First-principles data

crystal & space group & case & method & remark & E$_{surf}$ [J m⁻²] \\
\hline
AgAuTiMg & F$\bar{4}$3m, cubic & (1 1 0) slab, thickness t = 11.4 Å & HSE & doubtful: it includes the strain energy of another functional's geometry & 1.29 \\
BiInNi$_3$ & P$\bar{6}$m2, hexagonal & (11$\bar{2}$0) slab, thickness t = 8.5 Å & GGA-PBEsol & - & 0.95 \\
Hf$_2$CN$_4$ & P$\bar{3}$m1, trigonal & (10$\bar{1}$1) slab, thickness t = 8.5 Å & r2SCAN+D3(BJ)-ATM & - & 1.14 \\
Zn$_4$Ca$_5$Ge & P4/mmm, tetragonal & (1 1 0) slab, thickness t = 7.6 Å & HSEsol & doubtful: it includes the strain energy of another functional's geometry & 0.76 \\
Pd$_3$Ge$_4$ & R$\bar{3}$m, rhombohedral & (11$\bar{2}$0) slab, thickness t = 5.9 Å & GGA-PBEsol & - & 1.00 \\
GaBa$_4$ & I4/m, tetragonal & (1 0 1) slab, thickness t = 11.6 Å & r²SCAN & - & 0.50 \\
Pt$_5$Co$_3$ & P4/mmm, tetragonal & (1 1 0) slab, thickness t = 3.8 Å & HSEsol & doubtful: it includes the strain energy of another functional's geometry & 2.41 \\
Ti2WAl & Fm-3m & (110) surface, 4.5 Å film & HSE12 & doubtful: it includes the strain energy of another functional's geometry & 2.50 \\